First-principles data

r2SCAN predicts that an In atom (bonded to 6 O at 2.10 to 2.43 Å) in In-Ga-O in the amorphous phase (In:Ga at. ratio 2:1) (pristine structure from quench run 5) (remark: such values missed their lab check, which had only other elements; a learned potential made the glass) has a ¹¹⁵In nuclear quadrupole coupling constant (C_Q) of 240 MHz and a quadrupolar asymmetry of 0.45.
r2SCAN on HSE06 geometries predicts that Ir_i in alpha-alumina [R-3c] (charge +2, spin 1/2, about Ci symmetry, nucleus: O with 4 Al at 1.88 to 2.08 Å and 1 Ir at 2.22 Å, 2.22 Å from the atom with the most spin, mean of 2 alike) has a ¹⁷O nuclear quadrupole coupling e²Qq/h of 1.85 MHz and a N↑ − N↓ in the atom's Voronoi cell of 0.158 electrons.
r2SCAN with HSE06 band edges predicts that Mo_Si in zircon-type ZrSiO4 (remark: less sure for a partly filled d or f shell; the carriers may be the host's own; a charge may not be stable; the host's gap may be too narrow) has a (3-/1-) transition level above the valence band of 5.96 eV and a (3-/1-) transition level below the conduction band of 0.49 eV.
PBEsol (partly with r2SCAN force constants) + T-matrix and Boltzmann transport predicts that P_Zn in ZnTe (zinc telluride) (q = +1, defect density 1×10²⁰ cm⁻³, without phonon-carrier scattering) (remark: the same calculation in r2SCAN missed its lab check on dopants that give free carriers; the defect's scattering is probably a little low; from a small supercell, whose images affect the defect strongly) has an average inverse relaxation time for phonon-defect scattering at 0.5 THz of 1.3 ns⁻¹, an average inverse relaxation time for phonon-defect scattering at 1 THz of 90 ns⁻¹, an average inverse relaxation time for phonon-defect scattering at 1.5 THz of 51 ns⁻¹ and an average inverse relaxation time for phonon-defect scattering at 2 THz of 36 ns⁻¹.
r2SCAN predicts that (100) cleavage with Al replacing Cu atoms at the fracture plane in cubic Cu (copper) [Fm-3m] (Al coverage 3.92 atoms nm⁻² or 1 per 4 primitive 1×1 cells, no net cell charge, cleavage through a 1.79 Å interlayer gap) (remark: this method missed its lab check) has a change in relaxed work of separation per Al atom (bulk-to-surface segregation energy, negative if embrittling) of -0.09 eV and a relative shift of the relaxed separation work from the pure-crystal value of -1.7 %.
r2SCAN gives an O atom (bonded to 2 Ga and 1 Zn; 1.61 Å from the defect) at interstitial H (charge -1; as a hydroxyl; nearest metals Ga at 2.4 Å, Ga at 2.5 Å, Ga at 2.5 Å, Ga at 2.6 Å and Zn at 2.6 Å) in Ga-Zn-O in the amorphous phase (Ga:Zn at. ratio 5:1) (remark: such values missed their lab check; a learned potential made the glass; metals trap two of the electrons; includes a lasting rearrangement of the glass) a C_Q(¹⁷O) of 4.17 MHz and a quadrupolar asymmetry of 0.74.
r2SCAN+rVV10 predicts that the etch step COF2(g) → COF (on 1 P) + F (on 1 In) (COF2 breaking its C-F bond) on bare InP(110) (1.47 nm² cell) (remark: the saddle covers only a later part of the step) has a ZPE(TS) − ZPE(separated reactants) of -0.03 eV.
rev-vdW-DF2//r2SCAN+rVV10 gives the reaction OH(surface) + HBr(g) → Br(surface) + H2O(g) on β-Si3N4(0001) with 6.0 OH and 6.0 NH per nm², after replacing 4.0 OH per nm² by Br (surface unit cell of 1.50 nm²) (remark: not checked against measurements; the starting surface has a lower form) an average reaction energy from zero to this coverage of 0.30 eV and an incremental reaction energy, averaged from 2.0 per nm² up to this coverage of 0.30 eV.
r2SCAN predicts that migration of the Na interstitial in ZnSe (zinc selenide) (path: the lowest for long-range travel, charge +1) (remark: not checked against measurements) has a barrier height for migration of 0.93 eV, a ΔVm (> 0 if the migration barrier rises under compression) of 6.4 Å^3, a dE_m/dε for in-plane biaxial strain, (001) plane (ε > 0 in tension) of -21 meV/%, a (∂Em/∂ε)_min over orientations, uniaxial stress along [110], tension positive of -34 meV/% and an upper limit over orientations of the slope of hopping barrier versus tensile strain, uniaxial loading along [110] of 12 meV/%.
r2SCAN gives Sb_C in orthorhombic Mo2C (dimolybdenum carbide) [Pbcn] (remark: not checked against measurements) a dissolution energy of Sb with bulk Sb and diamond as reference states of 7.17 eV.
HSE06 ΔSCF on r2SCAN geometries gives an O atom (neighbours Zn at 1.96 Å (which has 4 O), Ga at 2.03 Å (5 O), In at 2.11 Å (6 O), In at 2.29 Å (5 O); 2.42 Å from the defect) at interstitial H (charge -1; as H on metal; nearest metals Ga at 1.7 Å, Zn at 2.2 Å, In at 2.2 Å, Zn at 2.8 Å and In at 3.1 Å) in amorphous mixed oxide of indium, gallium and zinc in the atomic proportions 1:1:2 (remark: not checked against measurements; a learned potential made the glass; usually not the lowest form at this charge; without the cell's charged background, about 0.2 eV higher per unit of positive charge) a core-electron binding energy shift ΔCEBE of O 1s from the O mean in the defect-free film of -0.57 eV.
transition-state theory on r2SCAN+rVV10 gives the reaction Si-O + HBr → Si-Br + H-O of one molecule with one Si-O bond in amorphous SiO2 of ordinary density, built by bond switching (at one 1.64 Å bond picked for a low transition state, with the attacked Si bonded to 4 O, and the leaving O to 2 Si at an angle of 113° to the bond) (remark: not checked against measurements; the glass is a bond-switching model; the highest of 2 saddles; rough, as the saddle's unstable mode wasn't resolved; no tunnelling or back reaction) a decadic logarithm of the kinetic prefactor in s⁻¹ with the zero-point vibrational term at 25 °C of 10.9, a log10(k/s⁻¹) at 400 °C, with the molecule already next to the bond of 4.8, a log10 of the number of reactions per bond per second at 400 °C when equilibrated with the gas at 1 bar of -0.8, a decadic logarithm of the kinetic prefactor in s⁻¹ with the zero-point vibrational term at 400 °C of 11.5, a log10(k/s⁻¹) at 900 °C, with the molecule already next to the bond of 7.9 and a log10 of the number of reactions per bond per second at 900 °C when equilibrated with the gas at 1 bar of 1.7.
r2SCAN gives an O atom (bonded to 2 In and 3 Zn; 2.79 Å from the defect) at an O vacancy with one H 2.4 Å away (charge -1; as H on metal; the missing O was bonded to 1 In and 2 Zn; the metals nearest to the vacant site are Zn at 1.5 Å, Zn at 1.6 Å, In at 2.4 Å, Zn at 2.8 Å and Zn at 2.9 Å) in amorphous mixed oxide of indium, gallium and zinc in the atomic proportions 5:1:6 (remark: not checked against measurements; a learned potential made the glass; it may ionize in a larger cell; metals trap two of the electrons, and in HSE06 such forms are almost never as stable as charge +1; without the cell's charged background, about 0.2 eV higher per unit of positive charge; with the core hole its sign may differ) an initial-state O 1s core-level shift (CLS) from the mean O binding energy in the defect-free film of 0.00 eV and a ΔEB(O 1s, initial state) with respect to the same site in the defect-free cell of -0.07 eV.
HISS predicts that Co on Y's site in cubic Y2O3 [Ia-3] (on the Y site with 6 O neighbours at a mean 2.28 Å, net spin 5 μB at charge +3 and 6 μB at charge +2) (remark: the same atoms are lower as another defect; may be a broken-symmetry spin state; the spin is unsure; a lower electronic state was found; such values missed their lab check) has a vertical PL energy, conduction band electron captured by the defect at q = +3 of 4.17 eV.
r2SCAN+rVV10 gives the reaction O-H* + Ti(NMe2)4 → O-Ti(NMe2)3* + HNMe2 (first ligand exchange) on AlN(10-10) surface terminated by one OH per top-layer Al and one H per top-layer N (surface cell area 0.93 nm²) a transition-state interatomic distance of the H–N bond made in the reaction of 1.32 Å, a transition-state interatomic distance of the Ti–O bond made in the reaction of 2.23 Å, a R(O-H) in the transition-state geometry, bond broken of 1.18 Å, a R(Ti-N) in the transition-state geometry, bond broken of 2.11 Å and a lower bound on the magnitude of the imaginary frequency at the transition state of 596 cm-1.
rev-vdW-DF2//r2SCAN+rVV10 predicts that BCl3 on the clean TiO2-terminated tetragonal SrTiO3(001) surface (undissociated, 0.83 molecules/nm²) (remark: not checked against measurements; the real surface's reconstruction is left out) has an Ead (negative values indicate attraction to the surface) of -2.25 eV.
r2SCAN molecular dynamics gives one impact of a neutral 50 eV Ne atom on fluorinated monoclinic HfO2(-111) surface with 18.3 F atoms per nm² (normal incidence, aim point 0.1 Å from the highest-lying Hf, line–atom distances 0.54 Å (F, 1.8 Å above top) and 0.10 Å (Hf, at top), 0 K slab, depth = distance below the highest host atom, negative when above) (remark: one trajectory, not a mean) a slab KE at t = 26 fs of 20.92 eV, a slab KE at t = 46.9 fs of 19.15 eV, a slab KE at t = 66.9 fs of 18.85 eV, a slab KE at t = 80.2 fs of 16.58 eV, a slab KE at t = 100 fs of 11.96 eV and a slab KE at t = 141 fs of 11.60 eV.
HSE06 on r2SCAN geometries gives an H atom (neighbours Ga at 1.56 Å (which has 2 O), Ga at 1.96 Å (4 O); nearest O at 2.30 and 2.50 Å) at an O vacancy with one H 2.5 Å away (charge 0; as H on metal; the missing O was bonded to 1 Ga and 2 Zn; the metals nearest to the vacant site are Ga at 1.6 Å, Zn at 1.7 Å, Zn at 2.3 Å, Ga at 3.2 Å and Ga at 3.4 Å) in amorphous Ga-Zn oxide (Ga:Zn = 1:1) (remark: not checked against measurements; a learned potential made the glass; this form is never the stable one in HSE06) an A_iso(¹H) of 150 MHz, a smallest-magnitude principal value of the ¹H hyperfine tensor of 148 MHz, a middle eigenvalue of the ¹H hyperfine matrix (ordered by magnitude) of 150 MHz and a ¹H hyperfine coupling tensor principal component (largest in magnitude) of 153 MHz.
r2SCAN predicts that polar orthorhombic (Pca21) HfO2 with Y on 12.5% of the cation sites and compensating vacancies on 3.12% of the O sites (film orientation (001), biaxial strain -2%, alloy model: one Hf28Y4O62 SQS, domain state: single, tensor axes: 1 = long axis, 3 = P direction from the fluorite reference) (remark: not checked against measurements) has a piezoelectric charge constant d33,f of a clamped film, perpendicular to the film plane of -0.25 pm/V.
HSE06 gives Ba on C's site in C [Fd-3m] (charge -2) (remark: from a small supercell, whose images affect the defect strongly) an onsite force constant Φii of the barium atom along any direction of 36.3 eV/Å².
r2SCAN predicts that a Ga atom (bonded to 4 O at 1.79 to 1.89 Å) (the higher in coupling of 2 such) in amorphous Ga2O3 (a-Ga2O3) (pristine structure from quench run 6) (remark: such values missed their lab check; a learned potential made the glass) has a quadrupole interaction constant C_Q of the ⁷¹Ga nucleus of 11.8 MHz and a quadrupolar asymmetry of 0.60.
r2SCAN gives an In atom (bonded to 6 O at 2.08 to 2.44 Å) in amorphous mixed oxide of indium, gallium and zinc in the atomic proportions 10:1:1 (pristine structure from quench run 7) (remark: such values missed their lab check, which had only other elements; a learned potential made the glass) a ¹¹⁵In nuclear quadrupole coupling constant (C_Q) of -235 MHz and a quadrupolar asymmetry of 0.44.
harmonic transition-state theory on r2SCAN+rVV10//rev-vdW-DF2 predicts that the reaction AlCl3* → AlCl2* + Cl* on Al-terminated γ-TiAl(110) precovered with 17.5 Al per nm² (1.37 nm² cell) (remark: the same calculation in rev-vdW-DF2 missed its lab check on clean surfaces' barriers; the slab's lower magnetic state isn't used; may be too fast, as any rise to the separated fragments isn't counted) has a lg(k_fwd/s⁻¹) at 200 °C of 10.3, a lg(k_fwd/s⁻¹) at 300 °C of 10.8, a lg(k_fwd/s⁻¹) at 400 °C of 11.1 and a reactive sticking coefficient at 300 °C (log10) of 0.0.
LDA + Kubo-Greenwood on PBEsol geometries gives randomly placed In atoms on Ru sites in Ru [P63/mmc] (3.1 per 100 lattice sites, atoms at rest, averaged over directions) an electrical resistivity in the T → 0 limit of 21.1 μΩ cm and a concentration-normalised residual resistivity of the defects of 6.8 μΩ cm per % of sites.
ωB97M-V/SMD//B3LYP-D4 gives Si–Ge bond oxidation in Si(OH)3-Ge(GeH3)3 (SiGe model cluster) by aqueous HO2⁻ (3 more waters included explicitly, 1 mol dm⁻³ etchant, oxidation proceeds stepwise) (remark: this method missed its lab check) a relative electronic energy of TS1 (Si–O bond forming, separated reactants = 0) of -55.2 kJ/mol, an electronic energy of the adduct intermediate relative to the separated reactants of -80.0 kJ/mol, a TS2 electronic energy relative to separated reactants (Ge-O forms, Si-Ge breaks, O-O breaks, H transfer) of -60.8 kJ/mol and a ΔE_elec of the product complex vs. separated reactants of -535.0 kJ/mol.
HSE06 on r2SCAN geometries gives Be_Si at the 30° Shockley partial in cubic Si (silicon) [Fd-3m] (Burgers vector 1/6⟨112⟩, line along ⟨110⟩, glide plane (111), core structure: glide set, with its core atoms paired along the line, one defect per 15.4 Å of line) (remark: the same calculation in r2SCAN missed its lab check) a binding energy to the dislocation (positive = attractive) for a mid-gap Fermi level, charge state -1 at the core and -2 in the bulk of 0.43 eV, a segregation energy to the dislocation for charge state 0, sign chosen so that positive means attraction of 0.90 eV, a segregation energy to the dislocation for charge state -1, sign chosen so that positive means attraction of 0.60 eV and a segregation energy to the dislocation for charge state -2, sign chosen so that positive means attraction of 0.21 eV.
r2SCAN-D4/SMD//B3LYP-D4 predicts that the aqueous oxidation of the Ga-P bond of Ga(OH)2(H2O)-PH2 (a cluster model of GaP) by Br2 (3 further explicit waters, etchant at 1 mol/L, multistep oxidation) (remark: this method missed its lab check; rough, as its top isn't a saddle; the metal has fewer neighbors than in many solids, so may react far more easily than its film; the metal may hold too few waters; ωB97M-V's barriers on metals are below measured ones) has a Gibbs free energy barrier at 25 °C (largest rise from the reactants or any preceding minimum) of 7.9 kJ/mol and a base-10 logarithm of the per-bond Eyring rate in s⁻¹ at 25 °C and an etchant concentration of 1 mol L⁻¹ of 11.4.
HSE06 on r2SCAN geometries gives InSb (F-43m) with Te on 3.12% of the Sb sites (4.5×10²⁰ cm⁻³) (periodic array of neutral dopants, at the undoped r2SCAN+rVV10 lattice, no spin-orbit coupling) (remark: this method missed its lab check) a calculated Eg(doped) − Eg(undoped), taken between host-like band edges of -0.015 eV.
DLPNO-CCSD(T)/CBS//B3LYP-D4 plus ωB97M-V/SMD solvation predicts that the aqueous cleavage of the Al-O bond of [AlF2(H2O)3-OH2]⁺ by water (water exchange in pure water, 3 additional explicit water molecules) (remark: this method missed its lab check) has a Gibbs free energy of the reactant complex relative to the separated reactants at 25 °C of -6.1 kJ/mol.
r2SCAN+rVV10 gives an isolated Zr adatom on the clean (010) surface of NiSi (space group Pnma, shortest axis b) (remark: this method missed its lab check on metal adatoms; the adatom is metastable, as it's lower once it enters or rearranges the surface; the thin slab distorts; the surface is metastable, as it has a lower form) an adatom adsorption energy E_ads (gas-phase atom as zero, negative if bound) of -6.828 eV.
rev-vdW-DF2 gives an ordered monolayer of the alcohol C8H18O (R-OH → RO* + ½ H2, R = octyl) on bare Ag(111) substrate (coverage 5.56 molecules nm⁻², 2 per surface cell) (remark: not checked against measurements) a monolayer formation energy per molecule from the uncoated substrate and the vapor (negative values favorable) of -0.32 eV, a reaction energy per unit area relative to the uncoated surface and gas-phase molecules (negative = favorable) of -1.8 eV/nm² and a work function of the bare surface of 4.77 eV.
ωB97M-V//ωB97X-D3(BJ) gives the gas-phase dissociative ionization e⁻ + MeSH → SMe⁺ (rearranged) + H + 2 e⁻ (parent molecule: methanethiol) (remark: not checked against measurements) a thermochemical reaction threshold ΔE(0 K) of 11.52 eV.